Computed values

compound, symmetry, functional, maximum co-polarised NLO coefficient d in the static limit [pm/V], powder-averaged static SHG coefficient [pm/V]
BPON2, Cc, "r²SCAN, static, by perturbation theory", 2.78, 1.79
Cl4I3Nb3Te, #156, "r²SCAN, static, by perturbation theory", 408.96, 168.69
AsH6NO4, #122, "r²SCAN, static, by perturbation theory", 0.81, 0.59
Si2O(BO3)2, P321, "r²SCAN, static, by perturbation theory", 0.95, 0.65
BN6O10P7, #1, "r²SCAN, static, by perturbation theory", 2.65, 1.66
Br2ClI3NbTl, #1, "r²SCAN, static, by perturbation theory", 166.71, 86.52
In2P3S12Tl, #5, "r²SCAN, static, by perturbation theory", 59.43, 43.33
Ga8Se5Te7, #6, "r²SCAN, static, by perturbation theory", 19.99, 10.20
SeTe4Zn5, #156, "r²SCAN, static, by perturbation theory", 59.22, 25.23